Calculated properties

1. molybdenum film growth reaction MoF<sub>6</sub>(g) + 6 Al(CH<sub>3</sub>)<sub>3</sub>(g) → Mo(s) + 6 Al(CH<sub>3</sub>)<sub>2</sub>F(g) + 3 C<sub>2</sub>H<sub>6</sub>(g): CCSD(T) with measured sublimation enthalpies reaction enthalpy at 298 K -11.35 eV
2. reaction Ru(Me-amd)2(CO)2(g) + 4 (CH3)2NNH2(g) → Ru(s) + 4 CH3NCH2(g) + 8 HCN(g) + 2 CO(g) + 11 H2(g), Me-amd: N,N'-dimethylacetamidinate: ωB97M(2) with measured sublimation enthalpies (remark: the same calculation in ωB97M-V missed its lab check) reaction enthalpy at 298 K 12.24 eV